First-principles data

* Cs$_{3}$RbTlBr$_{5}$ (space group P1, #1): PBEsol transverse speed of sound in a polycrystal 1.175 km/s, elastic Debye temperature 111.6 K
* YAuO$_{2}$ (space group R$\bar{3}$m, #166): PBEsol formation energy -2.27 eV per atom